First-principles data

According to r2SCAN + T-matrix and Boltzmann transport, a tungsten substitutional on indium (WIn) in indium gallium zinc oxide in No. 160 (ordered host, defect charge +3, defect density 1E20/cm³, carrier scattering of phonons omitted, direction-averaged) (remark: this method missed its lab check on dopants that give free carriers; the change in the bonds probably reaches beyond the atoms calculated; the real, disordered material conducts heat much less well) has a lattice thermal conductivity at 300 K (with only the defect's mass change) of 22.9 W/(m K).
According to r²SCAN, an antimony substitutional on hafnium (SbHf) in ordered Hf₀.₅Zr₀.₅O₂ in No. 7 (polar orthorhombic phase, alternating Hf/Zr (001) layers, charge state +1) (remark: such values missed their lab check, which had only other elements; the frozen core may make Hf's shifts 10 to 20% too large) has an initial-state Hf 4f binding-energy shift from the perfect crystal (one atom 3.5 Å from the defect's centre) of 0.19 eV.
According to transition-state theory on optB88-vdW//r2SCAN+rVV10, HfCl4 adsorbed on (110)-oriented Mo with a (2×1) superstructure of O in threefold hollows (one O per two surface Mo atoms) (1.12 nm² supercell, gas pressure 10 Pa) (remark: not checked against measurements) has a log10 of the equilibrium fractional coverage by the intact molecule, ignoring reactions (250 °C) of 0.0.
According to r²SCAN, tetragonal (P42/nmc) Hf0.5Zr0.5O2 with Ca on 6.25% of the cation sites and compensating vacancies on 3.12% of the O sites (stress-free, one quasi-random Hf15Zr15Ca2O62 cell) (remark: not checked against measurements; the tetragonal cell is distorted, and is tetragonal only on average) has a calculated band gap (counting any defect levels) of 4.43 eV.
At the rev-vdW-DF2 level, the band of the antisymmetric C-H stretch of CH3 bonded to N (the lower in wavenumber of 2 such; 2 modes per cell) at the reacting site after the step O-H* + SiMe2(NMe2)2 → O-SiMe2(NMe2)* + HNMe2 on hydroxyl-covered (0001) face of alpha-Al₂O₃ with 15.3 bridged OH groups/nm² (in-plane cell area of 1.4 nm²) (remark: such values missed their lab check in r2SCAN+rVV10; the product may have lower forms) shows a harmonic wavenumber (intensity-weighted mean) of 2906 cm-1.
At the rev-vdW-DF2//r2SCAN+rVV10 level, the etch step *RuF4 + *F → RuF5(g) (the Ru is an adatom, and takes F from the terrace) on Ru(0001) with 1.0 F per nm² on its terrace (1.01 nm² cell) (remark: not checked against measurements; its electronic state is in doubt; other bonds change too) shows an activation barrier of 0.83 eV.
According to RPBE-D3//r2SCAN+rVV10, AlCl₃ adsorbed on the α-cristobalite SiO₂ (101) surface with 2.4 OSiMe3 nm⁻² and 2.4 OH nm⁻² (coverage 0.61 × 10¹⁴ cm⁻², molecular state) (remark: not checked against measurements; distant slab atoms move, so it may depend on the cell's size; one of several forms of this termination) has an adsorption energy (against half a free Al2Cl6 molecule) of -0.62 eV.
According to r2SCAN+rVV10, substitutional chlorine on the sulfur sublattice of an unsupported 2H-MoS₂ monolayer at 2% tensile biaxial strain has a most stable charge with Fermi level in mid gap of 1 e.
At the r2SCAN+rVV10 level, polar orthorhombic (Pca21) Hf0.5Zr0.5O2 with La on 3.12% of the cation sites, Al on 3.12% of the cation sites and compensating vacancies on 1.56% of the O sites (stress-free, one quasi-random Hf15Zr15LaAlO63 cell, uniform polarization reversal with oxygen crossing the cation planes, through Pbcm) (remark: not checked against measurements) shows a switching barrier of 140.6 meV per formula unit, an energy of the reversed state relative to the start, with the dopants left in place of 4.4 meV per formula unit and a spontaneous polarization (half the charge switched along c) of 67.6 μC/cm².
At the HSE06 on r2SCAN geometries level, vacancy-assisted silicon migration in molybdenum mononitride in No. 62 (on the Mo site, paired with a V_Mo, axes b < c < a) (remark: not checked against measurements; the perfect host can distort, which makes this less sure; a structure wasn't relaxed in its final electronic state; a hybrid on so coarse a k-mesh is unreliable in a metal; activation energies built on it missed their lab check) shows a migration barrier (along [010]) of 3.66 eV and a top of the highest hop in which the guest moves (above the lowest guest-vacancy pair) of 3.66 eV.
According to r2SCAN+rVV10, an inhibitor layer of butyltrihydroxysilane (bound by Si(nBu)(OH)3 + OH* → SiC4H11O3* + H2O) on a-HfO₂ (6.7 OH/nm²) (A = 1.19 nm² per cell) (remark: this method missed its lab check on layers' densities and losses; one patch of a glass that a learned potential made; sensitive to the site; some protons have moved) has a saturation coverage (until sites run out or further molecules gain over 1.3 eV less than the first) of 4.2 molecules per nm².
According to a collision-limit estimate on ωB97M(2)//PBE0-D3(BJ), the gas-phase reaction HfCl4(SMe2) → HfCl4 + Me2S (remark: not checked against measurements) has a log10 of an upper bound on the high-pressure rate constant in s⁻¹ (200 °C) of 9.3, a log10 of an upper bound on the high-pressure rate constant in s⁻¹ (300 °C) of 10.8 and a log10 of an upper bound on the high-pressure rate constant in s⁻¹ (400 °C) of 11.8.
At the GGA-PBEsol level, C at the asymmetric 104° grain boundary (2 -3 5)/(-1 0 -1) in MnP-type NiSi (most stable arrangement found, 3.16 solute atoms per nm²) (remark: not checked against measurements; the solute changed the boundary's structure; a lower structure may exist; may depend on the cell's size) shows a segregation energy from its most stable site in bulk NiSi (negative if bound) (mean per solute atom) of -2.08 eV.
At the rev-vdW-DF2 level, the reaction Al(C2H5)2F* → Al(C2H5)2* + F* on Al-terminated Al3Ta(110) shows a Al-F distance in the transition state (breaking bond) of 3.07 Å, a magnitude of the transition state's imaginary frequency (rigid slab) of 119 cm-1, a net Bader charge on the adsorbate in the transition state of -1.24 e and a zero-point correction to the forward barrier of -0.02 eV.
At the RPBE//rev-vdW-DF2 level, the reaction CoH(PF₃)₄(g) + 1/3 Si₃H₈(g) → CoSi(s) + 4 PF₃(g) + 11/6 H₂(g) (remark: this method missed its lab check, putting depositions too far uphill) shows an electronic reaction energy of 0.26 eV, a reaction free energy with each gas at 1 bar (200 °C) of -3.12 eV, a reaction free energy with each gas at 1 bar (300 °C) of -3.76 eV and a reaction free energy with each gas at 1 bar (400 °C) of -4.38 eV.
According to r2SCAN + T-matrix and Boltzmann transport, Sb on Ga's site in zinc-blende GaAs in F-43m (charge +2, no free-carrier scattering, 1e20 defects/cm³) (remark: this method missed its lab check on dopants that give free carriers; the defect's scattering is probably a little low; the change in the bonds probably reaches beyond the atoms calculated) has a mean phonon-defect scattering rate (0.5 THz) of 0.012 ns⁻¹, a mean phonon-defect scattering rate (1 THz) of 0.25 ns⁻¹, a mean phonon-defect scattering rate (1.5 THz) of 2.0 ns⁻¹, a mean phonon-defect scattering rate (2 THz) of 18 ns⁻¹, a mean phonon-defect scattering rate (3 THz) of 22 ns⁻¹ and a mean phonon-defect scattering rate (4 THz) of 9.5 ns⁻¹.